DFT results

At the LDA level, C54H58Si2 (P-1) shows a computed smallest direct gap of 0.725 eV. At the PBEsol level, CsKReBr6 (F-43m) (remark: not the ground state) shows a bulk modulus of 13 GPa.